Computed values

DFT-r2SCAN predicts that a neutral Ti vacancy (V_Ti) in orthorhombic IrTiSi (Pnma) (pure-element reservoirs, 24-atom supercell) has a formation energy of 3.26 eV. DFT-HSE06 gives a monoclinic HgAgRbTe2(100) slab (C2/m) (6.9-Å-thick slab) a calculated minimum direct band gap of 1.505 eV.